First-principles data

When the Al-terminated LiAlO2(101)/W(110) interface is calculated with r²SCAN+rVV10, the metal–substrate distance is 2.02 Å. We ran r²SCAN+rVV10 on the LiF(001)/Y(0001) interface and found that its metal–substrate distance is 2.68 Å.